{"compound": "Li8Ga2As2S3", "space_group": "P-3m1, #164", "method": "r2SCAN meta-GGA", "crystallographic density Dx [g/cm3]": 2.88, "formation energy with respect to competing phases [meV atom⁻¹]": 18, "E_coh [eV per atom]": 3.32}
{"compound": "Ag32IrO16N15S8", "space_group": "P1", "method": "r²SCANh", "crystallographic density Dx [g/cm3]": 6.58}
{"compound": "LaSiO3", "space_group": "P21/c, #14", "system": "no spin", "method": "r2SCAN meta-GGA", "crystallographic density Dx [g/cm3]": 4.03, "E_coh [eV per atom]": 6.57}
{"compound": "BaLaAlTiO6", "space_group": "F-43m, #216", "method": "r2SCAN meta-GGA", "crystallographic density Dx [g/cm3]": 6.28, "formation energy with respect to competing phases [meV atom⁻¹]": 54, "E_coh [eV per atom]": 6.59}